Simulation summary

According to DFT-r2SCAN, Al3NiAg2 (P4/mmm, no. 123) (on the lattice of Rh2NiAl3) has an ab-plane electron-phonon resistivity at 300 K of 5.103 μΩ-cm, a phonon-limited resistivity along the c axis at 300 K of 5.720 μΩ-cm, an electron-phonon coupling constant λ of 0.213 and an electronic MFP λe (T = 300 K) of 30.22 nm.
According to DFT-PBEsol, VSe (P-6m2, no. 187) has an elastic stiffness coefficient c13 of 96.85 GPa, an elastic stiffness coefficient c33 of 346.8 GPa, an elastic stiffness coefficient c44 of 119.8 GPa, a Poisson's ratio (Voigt–Reuss–Hill average) of 0.229, a longitudinal wave velocity of the polycrystalline aggregate of 6.299 km s⁻¹ and a shear sound speed (polycrystalline) of 3.733 km s⁻¹.
According to DFT-PBEsol, V4Nb2N3 (C2, no. 5) has a calculated Eg of 0.0 eV.
According to SevenNet-l3i5 (machine-learned potential), Rh3Nb2Mn (P4/mmm, no. 123) (remark: not the ground state; doubtful: it relaxed to a cell whose proportions differ from the given one's by over 8%) has an average volume per atom of 15 Å³ per atom.
At the DFT-HSE06 level, Mo3Rh2Ni (P-6m2) shows an average volume per atom of 14 Å³ per atom.
According to DFT-PBEsol, CaV2O6 (C2/m) (+0.5% uniaxial strain along [001]) has a strain energy of 0.109 meV atom⁻¹ and a σ (uniaxial, tension positive) of 0.291 GPa.
At the r2SCAN+SOC level, Sn2GaPtBa (I4mm, no. 107) shows an average volume per atom of 25 Å³ per atom.
At the SevenNet-l3i5 (machine-learned potential) level, Ga2MgPdLa (F222, no. 22) shows a lowest zone-center optical phonon frequency (negative if imaginary) of 74.64 cm-1.
At the r2SCAN+D3(BJ) level, ScBiSb2Se2Te4 (Pm) shows a theoretical density of 6.267 g/cm³, an average nearest-neighbor distance of 2.856 Å, a lattice constant a of 7.325 Å, a b of 4.152 Å, a lattice constant c of 10.46 Å and an angle between the a and c axes of the conventional cell of 103.9 °.
According to DFT-HSE06, Cd2Sc2C (R-3m, no. 166) (remark: doubtful: it includes the strain energy of another functional's geometry) has a ΔHf of -0.4 eV atom⁻¹.
According to RPA@r2SCAN, H2Cd2O3 (P-3m1, no. 164) has a ΔHf of -1.1 eV atom⁻¹.
At the DFT-PBEsol level, TiZr4WN6 (P4mm, no. 99) shows a ΔHf of -1.6 eV atom⁻¹.
At the DFT (LDA) level, rock salt ZrC (+2% uniaxial strain along [111]) shows an average DOS within approximately ±0.2 eV of the Fermi level of 0.157 states/eV per atom and an average electron speed at the Fermi level of 5.278 10⁵ m/s.
At the B1WC level, Sr4O3 (P-43m, no. 215) shows a calculated Eg of 1.0 eV.
According to DFT-PBEsol, In2SSe2 (Cc, no. 9) has a lowest zone-center optical phonon frequency (negative if imaginary) of 34.83 cm-1.
At the DFT-r2SCAN level, ScK2RbCl6 (R-3, no. 148) (+1% uniaxial strain along [11-20]) (remark: without LO-TO splitting) shows a highest phonon wavenumber at q = 0 (without LO–TO splitting) of 283 cm-1.
At the r2SCAN+D4 level, Ag4NaCl5 (I4/mmm, no. 139) (+0.75% uniaxial strain along [001]) shows an average volume per atom of 21 Å³ per atom.
According to DFT-PBEsol, PbHgMg2 (Fm-3m, no. 225) has a longitudinal wave velocity of the polycrystalline aggregate of 2.916 km s⁻¹, a shear sound speed (polycrystalline) of 1.410 km s⁻¹ and a θD from the mean sound velocity of 166.6 K.
According to GW (G0W0 from HSE06), Zn3BeSeTe3 (R3m, no. 160) has a calculated Eg of 2.4 eV.
According to DFT-r2SCAN, ordered LiTaSe0.5S1.5 (P3m1, no. 156) has a lattice constant a of 3.383 Å, a lattice constant c of 13.11 Å, a theoretical density of 7.041 g/cm³, an average nearest-neighbor distance of 2.521 Å, a shortest bond length from Se to its first coordination sphere of 2.592 Å and a longest Se–X distance (X = first-shell neighbor) of 2.658 Å.
According to DFT (LDA), PoTeSe4 (P2/m, no. 10) (remark: without LO-TO splitting) has a highest phonon wavenumber at q = 0 (without LO–TO splitting) of 210 cm-1.
According to DFT-PBEsol, In2Ni4Rh2BC (I4/mmm, no. 139) (remark: without LO-TO splitting) has a highest phonon wavenumber at q = 0 (without LO–TO splitting) of 762 cm-1.
At the optB88-vdW level, Au2HfMg (Fm-3m, no. 225) (on the lattice of MgHfPd2) shows a lowest zone-center optical phonon frequency (negative if imaginary) of 97.11 cm-1.
According to GFN1-xTB (tight binding), TiSi3C4 (P3m1, no. 156) has a calculated Eg of 0.5 eV.
At the RPA@r2SCAN level, GaNb2C (R-3m, no. 166) shows a ΔHf of -0.5 eV atom⁻¹.
According to DFT-r2SCAN, ZnMg2O3 (Immm, no. 71) has a lattice constant a of 2.992 Å, a b of 4.223 Å, a lattice constant c of 8.963 Å, a theoretical density of 4.751 g/cm³ and an average nearest-neighbor distance of 2.100 Å.
According to PET-OMAD-S (machine-learned potential), VTaSi2 (P2/m, no. 10) has a lowest zone-center optical phonon frequency (negative if imaginary) of -106.9 cm-1.
According to SevenNet-l3i5 (machine-learned potential), ZnPt3V2 (P4/mmm, no. 123) (+1.5% uniaxial strain along [001], other dimensions held) has a lowest zone-center optical phonon frequency (negative if imaginary) of 57.56 cm-1.
At the DFT-r2SCAN level, Ga2AlN3 (Imm2) (-1% biaxial strain in the (001) plane) shows a strain energy of 2.136 meV atom⁻¹ and an average in-plane normal stress (+ tensile, − compressive) of -2.959 GPa.
According to DFT-PBEsol, MgSbS2I (C2/m, no. 12) has a shear sound speed (polycrystalline) of 2.329 km s⁻¹ and a θD from the mean sound velocity of 265.2 K.
At the r2SCAN+D3(BJ)-ATM+SOC level, Nb4ZnAlN2 (P-6m2) shows a ΔHf of -0.7 eV atom⁻¹.
At the LDA+SOC level, Sn3Si4Ge7 (R3m) (remark: doubtful: it includes the strain energy of another functional's geometry) shows a ΔHf of 0.1 eV atom⁻¹.